First-principles data

## zinc-blende GaAs, interstitial Ta (Ta_i), +2 charge state with 3 unpaired e⁻, excluding scattering by free carriers
r²SCAN + T-matrix and Boltzmann transport results
remark: this method missed its lab check on dopants that give free carriers; the defect's scattering is probably a little low; leaves out scattering by the defect's spin or reorientation
n_defect for a 10% reduction in κ_L at 300 K: 7.3e+18 cm^-3
n_defect for a 50% reduction in κ_L at 300 K: 9.6e+19 cm^-3

## 4H-SiC, C–Si complex (C_Si–Si_C), 4H polytype, charge +1, spin 1/2, on the hexagonal site of C and the quasi-cubic site of Si, about Cs symmetry, nucleus: C with 1 C at 1.65 Å and 3 Si at 1.90 to 1.96 Å, 2.71 Å from the atom with the most spin, mean of 2 alike
DD-PBE0 on HSE06 geometries results
isotropic ¹³C hyperfine coupling constant: 3.81 MHz
¹³C anisotropic hyperfine parameter b (A∥ = a + 2b): 1.38 MHz
Voronoi spin population of the atom: 0.011 electrons

## the reaction Zr(MeCp)* + H* → Zr* + MeCpH* on Al-terminated D023-ZrAl3(110), MeCpH: 1-methylcyclopentadiene
harmonic transition-state theory on RPBE//rev-vdW-DF2 results
remark: the path's real top is probably higher; only an estimate, as no saddle converged
log10 of the site-normalized backward rate constant in s⁻¹ at unit coverages, 300 °C: 8.2

## reaction Ru(acac)2(CO)2(g) + 10/3 O3(g) → Ru(s) + 4 CO2(g) + 8 CO(g) + 7 H2(g), acac: acetylacetonate
ωB97M(2) with measured sublimation enthalpies results
remark: the same calculation in ωB97M-V missed its lab check
ΔH_rxn(298 K): -19.48 eV

## gas-phase dissociative ionization e⁻ + As(NEtMe)2(OH) → As(NEtMe)2 + OH⁺ + 2 e⁻
B2GP-PLYP-D3(BJ)//ωB97X-D3(BJ) results
remark: not checked against measurements
minimum energy thermochemically required for the reaction at 0 K: 16.56 eV

## Si4O5N2/Si(001) stack, Si atom (bonded to 1 O at 1.61 Å, 1 H at 1.80 Å and 2 Si at 2.35 to 2.39 Å; 2.0 Å from the defect's centre; 1.0 Å into the Si from the interface) at a regular Si-Si bond with added F (charge +1; 0.9 Å into the Si from the interface) in a stack
HSE06 ΔSCF results
remark: atoms' shifts narrowly missed their lab check; one small model of the interface; the frozen core made Si's shifts 12% too large in test molecules
BE(Si 2p) − mean BE(Si 2p inside defect-free Si): 2.61 eV

## amorphous In-Ga-O with In:Ga = 1:2, Ga atom (bonded to 4 O; 3.55 Å from the defect) at an O vacancy (charge +2; the missing O was bonded to 2 In and 1 Ga; nearest metals Ga at 2.2 Å, In at 2.5 Å, Ga at 2.5 Å, In at 2.9 Å and In at 3.5 Å)
LAK on r²SCAN geometries results
remark: such values missed their lab check; a learned potential made the glass
nuclear quadrupole coupling constant C_Q of ⁷¹Ga: 18.4 MHz

## monoclinic HfO2(001) on amorphous SiO2, O atom (bonded to 2 Hf at 1.92 to 1.95 Å with an angle of 131°; 5.0 Å from the defect's centre; 0.2 Å into the monoclinic HfO2 from the interface) at interstitial H (charge -1; 1.5 Å into the amorphous SiO2 from the interface) in a stack
PBEsol ΔSCF on HSE06 geometries results
remark: atoms' shifts narrowly missed their lab check; one small model of the interface; atoms move off their sites
O 1s core-level shift relative to the mean binding energy inside the defect-free monoclinic HfO2: -1.34 eV
initial-state binding-energy shift ΔE_init of O 1s w.r.t. the interior average of pristine monoclinic-phase HfO2: -1.43 eV
screening part of the O 1s XPS chemical shift, measured from the mean line position within the monoclinic HfO2 with the defect absent: 0.09 eV

## amorphous MgSiO3, reaction Mg-O + NH3 → Mg-NH2 + H-O of one molecule with one Mg-O bond, at one 1.97 Å bond picked for a low transition state, with the attacked Mg bonded to 4 O, and the leaving O to 1 Si and 2 Mg at angles of 91° and 141° to the bond
r²SCAN on r²SCAN+rVV10 geometries results
remark: not checked against measurements; a learned potential made the glass; other bonds change too; the search is unsure in glasses with a metal
energy of the unreacted molecule adjacent to the bond vs. the isolated molecule and guest-free glass: -0.70 eV

## wurtzite AlN, Ga–Mg complex (Ga_Al–Mg_Al), charge 0, spin 1/2, about Cs symmetry, nucleus: Al with 4 N at 1.88 to 1.89 Å, 2.89 Å from the atom with the most spin
HSE06 results
remark: the isotropic part lacks core polarization
²⁷Al isotropic hyperfine coupling constant: 4.28 MHz
²⁷Al dipolar hyperfine coupling b (A_∥ = a_iso + 2b): 0.42 MHz

## ZrO2(-111) (monoclinic, hydroxylated, bridging OH at 4.5 nm⁻²), Cl atom (in Cl2Hf; bonded to Hf) of the adsorbed product of the step O-H* + O-HfCl3* → (O)2HfCl2* + HCl (earlier: HfCl4 binds at O-H and loses Cl as HCl), adsorbed at an areal density of 0.75/nm²
PBEsol ΔSCF on r²SCAN+rVV10 geometries results
remark: its lab check passed, but had no case like this; the product may have lower forms
Cl 2p3/2 core-level binding energy (CLBE, from the surface's pre-adsorption vacuum level, aligned to one measured peak): 202.83 eV

## alpha-quartz SiO2 (P3221), Al–Cu complex (Al_Si–Cu_i), lowest formation energy configuration for each q
r2SCAN results
remark: not checked against measurements
charge-state transition level (0/+) referenced to the VBM: 1.85 eV
pressure coefficient of the energy separation from the VBM up to the (+1/0) level: 35 meV/GPa
∂(E_CBM − ε(+1/0))/∂P: 58 meV/GPa

## a-Si2N2O with coverages of 1.7 nm⁻² for NH2, 3.4 nm⁻² for OH and 3.4 nm⁻² for NH, etch step (*O)SiF3 + HF(g) + HF(g) → *OH + HF(g) + SiF4(g) (HF breaking the last Si-O back bond, with a second HF as the proton's relay; once the site has reacted with 2 HF; the site also has a dative bond to *NH2), Si site (starting bonds F 1.64, F 1.64, F 1.67, N 1.75, O 1.77 Å) whose 1.77 Å bond is broken, cell area 1.18 nm²
r²SCAN+rVV10 results
remark: one patch of a glass that a learned potential made; one site of one small amorphous model; the reference surface relaxed to a lower form; the surface is metastable, as it has a lower form
pre-reaction highest occupied energy level of the slab with respect to vacuum: -6.08 eV
vacuum-aligned LUMO level of the starting slab: -1.62 eV

## bixbyite In2O3 (Ia-3), interstitial N, charge +2, spin 1/2, about C1 symmetry, nucleus: N with 2 O at 1.34 Å and 1 In at 2.29 Å, part of the defect and with the most spin
HSE06 results
PAW-sphere p spin population of the atom: 0.464 electrons

## reaction Ir(MeCp)(cod)* → Ir(cyclo[CCH2CH2CHCHCH2CH2CH])(MeCp)* + H* on Ir(111) precovered with 5.6 CO per nm², 1.61 nm² cell, cod: 1,5-cyclooctadiene
r²SCAN+rVV10//rev-vdW-DF2 results
remark: the same calculation in rev-vdW-DF2 missed its lab check on clean surfaces' barriers; any barrier to entering the layer is left out
E_TS − E(gas-phase reactant): -0.91 eV

## Si2H6(ads) → SiH3SiH2(ads) + H(ads) on NiSi2(111) (Si termination, Cl precoverage 9.5 nm⁻²), supercell area of 1.15 nm²
harmonic transition-state theory on r²SCAN+rVV10//rev-vdW-DF2 results
remark: the same calculation in rev-vdW-DF2 missed its lab check on clean surfaces' barriers; the surface itself rearranges; the layer rearranges into a higher form than its reference, and a lower one may exist
lg(k_fwd/s⁻¹) at 200 °C: -5.4
lg(k_fwd/s⁻¹) at 300 °C: -2.4
lg(k_fwd/s⁻¹) at 400 °C: -0.4
log10 of the site-normalized backward rate constant in s⁻¹ at unit coverages, 300 °C: 4.8
log₁₀ of the reaction probability per gas-surface collision at 300 °C, without blocking by the layer: -15.3

## aqueous conversion of [Ti(C10H14N2O8)(H2O)2]²⁺ (dodecahedral, singlet, ligand bound by 2 amine N and 4 carboxyl O, protonated at carboxyl O ×2) to [TiO(C10H16N2O8)]²⁺ (capped trigonal prismatic, singlet, ligand bound by 2 amine N and 4 carboxyl O, protonated at carboxyl O ×4), balanced by liquid water; ligand, in any protonation state: ethylenediaminetetraacetate
PBE0-D3(BJ)/SMD//B3LYP-D4 with no outer waters results
remark: not checked against measurements
ΔG° at 25 °C: 10.0 kJ mol⁻¹

## amorphous Ta2O5 surface bearing 4.7 OH per square nanometer, etch step *Ta + *OH + HCl(g) + H2O(g) → *Ta-Cl + H2O(g) + H2O(g) (HCl turning OH into H2O, with H2O as the proton's relay), initial-state d(Ta–O) = 1.90, 1.90, 1.90, 2.04, 2.09, 2.10 Å, 1.27 nm² surface cell
HSE06-D3(BJ)//r²SCAN+rVV10 results
remark: one patch of a glass that a learned potential made; the saddle covers only a later part of the step; the surface is metastable, as it has a lower form
theoretical energy gap E_g of the thin slab with its surface states at the transition state: 3.71 eV

## initially bare wurtzite ZnO(10-10), after adsorbing 17.9 H per nm², reaction 1/2 H2(g) → H(surface), 1.34 nm² cell
HSE06//r²SCAN+rVV10 results
remark: not checked against measurements; a rebuilt layer, which a real surface needn't reach
mean ΔE_rxn from 11.9 nm⁻² up to this coverage: 0.09 eV

## prereaction complex for gas-phase formation of RhCl4F2 and HF from RhCl3F3 and HCl by protonolysis, S = 3/2
ωB97X-D3(BJ) results
remark: a ground state's spin is unsure; a species has a lower, rearranged form
relative entropy at 298 K and 1 bar (vs. separated reactants): -134.4 J/(mol K)

## (001) surface of SnF4, reaction Sn* + en(g) → Sn(en)* (en = ethylenediamine) at a top Sn atom (originally bonded to 6 F), 1.65 nm² supercell
HSE06-D3(BJ)//r²SCAN+rVV10 results
remark: not checked against measurements
reaction energy of ligand uptake: -2.37 eV

## hydrogenated amorphous silicon, with 10% H (modelled as H12Si108), reaction Si-Si + H2S → Si-SH + H-Si of one molecule with one Si-Si bond, at one 2.36 Å bond picked as typical, with the attacked Si bonded to 4 Si, and the leaving Si to 4 Si at angles of 88°, 102° and 111° to the bond
r²SCAN on r²SCAN+rVV10 geometries results
remark: barely checked against measurements; a learned potential made the glass; other bonds change too; probably about 0.2 eV too low, to judge by coupled cluster on molecules; includes the molecule's move from another atom, where it may react more easily
E_TS − E(lowest state of the molecule beside the bond): 0.45 eV

## Mo(110), with half a layer of O in threefold hollows (2×1), surface Mo atom (bonded to O and 10 Mo, and to O of the adsorbate; 1.1 Å below the adsorbate-free surface's top heavy atom; one of 2 alike) beside intact adsorbed Si(OEt)4, coverage 0.89 per nm²
r²SCAN ΔSCF on r²SCAN+rVV10 geometries results
remark: its lab check passed, but had no case like this; at best metastable, as a reacted form is lower
Mo 3d5/2 core-level binding energy relative to E_F (calibrated against one experimental peak): 228.11 eV
ΔBE(Mo 3d5/2) vs. the substrate peak: 0.21 eV
initial-state contribution to the Mo 3d5/2 core-level shift relative to the substrate peak: 0.36 eV
relaxation contribution to the Mo 3d5/2 chemical shift with respect to the substrate peak: -0.15 eV

## CoYSi2 (Cmcm)
RPBE + Boltzmann transport results
remark: the same calculation in r2SCAN missed its lab check
electron mean free path λ along a at 295 K, from the ρλ product and the phonon-limited resistivity: 5.03 nm
λ_b at 295 K, electron mean free path from (ρλ)_b/ρ_ph,b: 4.13 nm
phonon-limited electron mean free path at 295 K along the c axis, calculated as ρλ divided by the phonon-limited resistivity: 5.07 nm
λ_e along a (current-weighted, T = 295 K): 5.59 nm
current-weighted electron MFP along b at 295 K: 4.34 nm
current-weighted electron mean free path along the c axis at 295 K: 5.51 nm